Simulation summary

Within BLYP, MoCrN2 [P-3m1] is found to have a second-order elastic constant C13 of 188.5 GPa, a second-order elastic constant C33 of 704.9 GPa and a second-order elastic constant C44 of 212.3 GPa.
La2S2Te [I4/mmm] (under 6 GPa) was studied in PBE+D3, where its cell volume per atom equals 26 Å³ per atom.
hexagonal NiSb (ε_[0001] = +2%, uniaxial) was studied in LDA, where its calculated energy gap equals 0.0 eV.
AlPt12Mn3 [P-6m2] was studied in PBE, where its maximum spin magnetic moment on a single atom equals 3.750 Bohr magnetons.